r2SCAN+rVV10 predicts that a F_O center in Fe₂O₃ in R-3c, No. 167 (x_F = 16.7%) has an average DOS within approximately ±0.4 eV of the Fermi level of 0.322 states/eV per atom, a spin polarization near EF of -98.42 % and a maximum spin magnetic moment on a single atom of 3.940 Bohr magnetons.